{"compound": "Si(100)-(2×1) with the dangling bond of each dimer atom saturated by H", "system": "band of the antisymmetric C-H stretch of CH3 bonded to O (the lower in wavenumber of 2 such; 2 modes per cell) at the reacting site after the step Si-H* + Si(nPr)(OMe)3 → Si-Si(nPr)(OMe)2* + MeOH, 1.2 nm² cell", "method": "r2SCAN+rVV10", "remark": "the product may have lower forms", "harmonic vibrational frequency of the band's lowest mode [cm-1]": 3040, "harmonic vibrational frequency of the band's highest mode [cm-1]": 3048}